a 5-layer stack of BN in Ab Ca Ac Ca Ac stacking, sites lettered from the bottom, anions in capitals
functional: r²SCAN+rVV10
remark: not checked against measurements
average electrostatic potential at the atoms of layer 2 relative to those of layer 1 (layers numbered from the bottom): -91.0 mV
charge transfer (CT) in electrons from lower layer 1 to upper layer 2: 2.96 ×10¹² cm⁻²
average electrostatic potential at the atoms of layer 3 relative to those of layer 2 (layers numbered from the bottom): 1.1 mV
charge transfer (CT) in electrons from lower layer 2 to upper layer 3: -0.03 ×10¹² cm⁻²
average electrostatic potential at the atoms of layer 4 relative to those of layer 3 (layers numbered from the bottom): -2.0 mV
charge transfer (CT) in electrons from lower layer 3 to upper layer 4: 0.01 ×10¹² cm⁻²

5-layer stack of WS2 in AbA BcB AbA BcB CbC stacking, sites lettered from the bottom, anions in capitals
functional: r²SCAN+rVV10
remark: not checked against measurements
average electrostatic potential at the atoms of layer 2 relative to those of layer 1 (layers numbered from the bottom): -46.1 mV
charge transfer (CT) in electrons from lower layer 1 to upper layer 2: 1.66 ×10¹² cm⁻²
average electrostatic potential at the atoms of layer 3 relative to those of layer 2 (layers numbered from the bottom): 54.7 mV
charge transfer (CT) in electrons from lower layer 2 to upper layer 3: -1.73 ×10¹² cm⁻²
average electrostatic potential at the atoms of layer 4 relative to those of layer 3 (layers numbered from the bottom): -55.4 mV
charge transfer (CT) in electrons from lower layer 3 to upper layer 4: 1.72 ×10¹² cm⁻²